[scalar-relativistic r²SCAN] single gas-phase pair of neutral Si and Cs atoms, lowest state found, referenced to the free atoms (remark: not checked against measurements): interaction energy (0.25 Å apart) = 8085.4 eV, interaction energy (0.3 Å apart) = 5392.9 eV, interaction energy (0.35 Å apart) = 3696.1 eV, interaction energy (0.4 Å apart) = 2593.6 eV, interaction energy (0.45 Å apart) = 1880.8 eV, interaction energy (0.5 Å apart) = 1408.2 eV
[transition-state theory on r²SCAN+rVV10] single Ir adatom at an Ag-substituted B-type step of Ir(111), with every second edge atom replaced by Ag (remark: this method missed its lab check on barriers; the adatom is metastable, as it's lower once it enters or rearranges the surface; the added element's arrangement is assumed): rate per path of descending the step by a hop (25 °C) = 2.2e-16 s⁻¹, rate per path of descending the step by a hop (100 °C) = 1e-10 s⁻¹, rate per path of descending the step by a hop (250 °C) = 0.00028 s⁻¹, rate per path of descending the step by a hop (400 °C) = 1.0 s⁻¹
[B2GP-PLYP-D3(BJ)//ωB97X-D3(BJ)] gas-phase dissociative ionization e⁻ + PdCpF → PdCp + F⁺ + 2 e⁻ (remark: not checked against measurements; a ground state's spin is unsure; a structure keeps a stray imaginary mode): thermochemical threshold energy at 0 K = 21.08 eV
[r²SCAN] Si substituting for Ta in amorphous TaC, averaged over the different sites (remark: not checked against measurements; a learned potential made the glass; some hops differ from the host atom's; only 2 sites gave a value; sites were chosen for an easy hop of the host's atom): binding energy to a neighbouring Ta vacancy (positive if they attract) = 0.52 eV, activation energy of the vacancy hop relative to Ta's own (barrier difference less binding) = -1.57 eV
[r²SCAN] monoclinic hafnium oxide, pair made of a Mg-for-Hf substitution and a vacancy on the O sublattice, ground-state structure at each charge state q (remark: not checked against measurements): lowest principal value of the elastic dipole (positive if it expands the crystal) (charge 0) = -6.2 eV, middle principal value of the elastic dipole (positive if it expands the crystal) (charge 0) = -2.6 eV, highest principal value of the elastic dipole (positive if it expands the crystal) (charge 0) = 1.5 eV
[RPBE] Si4O5N2 layer on Si(001), Si dangling bond (backed by three Si, a model of the Pb1 centre) near the interface, 1.0 Å into the Si from interface 2, total charge 0, reaction: Si-H + H′2 → Si-H′ + HH′ (remark: one path at one site in one model; an end point may not be fully relaxed; the same calculation in HSE06 missed its lab check): energy of the initial state relative to the neutral passivated site alone and H2 in the gas = 0.78 eV, energy of the transition state relative to the neutral passivated site alone and H2 in the gas = 3.82 eV, energy of the final state relative to the neutral passivated site alone and H2 in the gas = 0.78 eV
[HSE] silicon, substitutional Y, charge 0, spin 1/2, about C1 symmetry, nucleus: Y with 6 Si at 2.70 to 3.31 Å, part of the defect, 2.8 Å from the atom with the most spin (remark: sensitive to the k-mesh; the isotropic part lacks core polarization): principal ⁸⁹Y hyperfine value (smallest in size) = 5.25 MHz, principal ⁸⁹Y hyperfine value (middle in size) = 6.49 MHz, principal ⁸⁹Y hyperfine value (largest in size) = -13.3 MHz
[ωB97M-V/SMD//B3LYP-D4 with no outer waters] [Ga(C2H3N3)2(H2O)4]³⁺ dissolved in water, octahedral, singlet, ligand bound by 2 ring N, protonated at ring N ×2; ligand, in any protonation state: 1,2,4-triazole: Wiberg bond order from Ga to the ligand's ring N = 0.46, lowest Wiberg bond order from Ga to water = 0.38, highest Wiberg bond order from Ga to water = 0.40
[HSE06 on r²SCAN+rVV10 geometries] isolated slab with 6 metal-atom layers built from bulk antipolar Pbca ZrO2 in the (100) orientation, Miller indices referred to a 10.1 × 5.3 × 5.1 Å cell, 1 HCl adsorbed per 27 Å² surface cell on each side (remark: this method missed its lab check; sensitive to the arrangement of H; the k-mesh can miss a band edge): ionisation energy (from the bulk band edge, mean of both faces) = 9.17 eV
[ωB97M-V/SMD//B3LYP-D4 with no outer waters and a literature proton hydration energy] aqueous half-reaction [MoOCl2(OH)2(H2O)]⁻ + e⁻ ⇌ [MoCl2(OH)4]²⁻ (remark: this method missed its lab check; the method's mean absolute error on like measurements is 0.49 V): standard reduction potential vs SHE = -0.66 V
[rev-vdW-DF2] elementary step NiO(acac)* → NiO* + acac* over the Ni(111) slab, acac: acetylacetonate (remark: this method missed its lab check; the saddle has no imaginary mode on a rigid slab; DFT didn't follow the whole path): activation barrier from the adsorbed reactant = 0.80 eV
[rev-vdW-DF2] reaction Ru(CH2CHCHCH2)(PhEt)* + O* → Ru(CH2CHCHCH2)* + cyclo[C(CH2CH3)(O)CHCHCHCHCH]* on Ru(0001), PhEt: ethylbenzene (remark: this method missed its lab check; the path may rise further; only an estimate, as no saddle converged): activation barrier from the separately adsorbed reactants = 1.77 eV
[r²SCAN+rVV10] Co5 adsorbed on single-layer 1T-PtSe2, lowest-energy structure found, unreacted with the surface (remark: this method missed its lab check; rests on an intact structure that is metastable against reacting with the surface; the flat form isn't level; the reference is hcp Co, though this method puts fcc lower): energy per atom relative to the bulk metal = 1.99 eV
[r²SCAN + Landauer transport] hydrogen at a Σ3 (112)[1-10] symmetrical tilt grain boundary in face-centered cubic rhodium, interstitial segregant, 5.65 atoms/nm² of boundary (remark: this method missed its lab check on pure metals' clean boundaries; may not be converged): specific resistance added to the clean boundary's = -0.010 fΩ m², specific resistance = 0.358 fΩ m², mean electron reflection probability = 45.3 %, Landauer conductance per area = 1.265 ×10¹⁵ S/m²
[HSE06 on r²SCAN+rVV10 geometries] AlN (wurtzite), Sc content 16.7% of cation sites, (0001) film, +3% biaxial strain, Al40Sc8N48 SQS cell, homogeneous polarization switching via the h-BN-like structure: calculated band gap (at the transition state) = 3.28 eV
[transition-state theory on optB88-vdW//r²SCAN+rVV10] clean TiN(100), reaction [C5H9O2]* + MoO2Cl2 → Cl* + [C5H9O2]MoO2Cl* at a full inhibitor layer of pivalic acid (bound by tBuCOOH → C5H9O2* + ½ H2; 3.9 per nm²), 1.78 nm² slab cell, gas phase at 10 Pa (remark: not checked against measurements; from a constrained structure, not a true saddle; its electronic state is in doubt; the adsorbed precursor is ionized, so this holds only at about one per cell; the reference layer relaxed to a lower form; with estimated vibrations): Arrhenius activation energy of the reaction from the adsorbed state (400 °C) = 3.49 eV, log10 of the rate constant of the reaction from the adsorbed state in s⁻¹ (400 °C) = -15.6
[r²SCAN] cubic yttrium oxide (space group Ia-3), Zn-for-Y substitution, defect charge -1, at the Y position coordinated by 6 oxygen atoms at 2.28 Å: Bader charge of O (mean over 3 atoms 2.2 Å from the defect's centre) = -1.43 e, Bader charge of O (mean over 3 atoms 2.3 Å from the defect's centre) = -1.43 e, Bader charge of Y (mean over 6 atoms 3.4 Å from the defect's centre) = 2.20 e, Bader charge of Y (mean over 3 atoms 4.0 Å from the defect's centre) = 2.20 e
[r²SCAN+rVV10] wurtzite AlN co-doped with Sr (8.33% of cation sites) and Sn (8.33% of cation sites), fully relaxed, single Al40Sr4Sn4N48 SQS, single domain (remark: this method missed its lab check): piezoelectric constant d33 = 6.0 pm/V, piezoelectric constant d31 = -2.6 pm/V, piezoelectric constant d15 = -4.3 pm/V, piezoelectric constant d33,f of a clamped film (along c) = 4.20 pm/V
[ωB97M-V//ωB97X-D3(BJ)] gas-phase dissociation AlCl3(SMe2) → AlCl2(SMe2) + Cl (remark: not checked against measurements): bond dissociation energy at 0 K = 5.35 eV
[ωB97M-V//ωB97X-D3(BJ)] gaseous CuF(NH2), name: amidofluorocopper (remark: a ground state's spin is unsure): change in the cation's energy on relaxing from the neutral's geometry = -0.21 eV
[r²SCAN] titanium (space group P63/mmc), fully relaxed (0001)[2-1-10] shear deformation (remark: in r2SCAN the structure is unstable, or nearly so, even before it's strained): shortest Ti-Ti distance (among the unstrained crystal's neighbours, at the highest stress) = 2.71 Å, longest Ti-Ti distance (among the unstrained crystal's neighbours, at the highest stress) = 3.12 Å
[PW6B95-D3(BJ)//ωB97X-D3(BJ)] the gas-phase ligand exchange MoCl4 + AlH(CH3)2 → MoHCl3 + Al(CH3)2Cl (remark: not checked against measurements): reaction enthalpy at 298 K = -62.6 kJ/mol
[binary-encounter-Bethe (BEB) theory on Hartree-Fock orbitals with an ωB97M-V threshold] gaseous GaMe2(CF3), name: dimethyl(trifluoromethyl)gallium (remark: not checked against measurements): electron-impact ionization rate coefficient (Maxwellian electrons, kT = 2 eV) = 1.4e-16 m³/s, electron-impact ionization rate coefficient (Maxwellian electrons, kT = 3 eV) = 1.4e-15 m³/s, electron-impact ionization rate coefficient (Maxwellian electrons, kT = 5 eV) = 1.1e-14 m³/s, electron-impact ionization rate coefficient (Maxwellian electrons, kT = 10 eV) = 6.7e-14 m³/s
[r²SCAN] amorphous Ga-Zn oxide (Ga:Zn = 1:2), Zn atom (bonded to 4 O; 2.35 Å from the defect) at interstitial H (charge -1; as a hydroxyl; nearest metals Ga at 2.3 Å, Zn at 2.4 Å, Ga at 2.7 Å, Ga at 2.8 Å and Zn at 2.9 Å) (remark: such values missed their lab check; a learned potential made the glass; metals trap two of the electrons, and in HSE06 such forms are almost never as stable as charge +1): quadrupole coupling C_Q of ⁶⁷Zn = -17.0 MHz, field-gradient asymmetry η = 0.81